[LAK] GeO2 (space group I41/amd), (001) surface, 11.4 Å film: computed smallest direct gap = 0.699 eV; vs expt.: bulk GeO2 (rutile, P42/mnm): band gap 4.68 eV
[SevenNet-l3i5 (machine-learned potential)] GaAlP2 (space group Cm, #8): formation energy = -0.54 eV/atom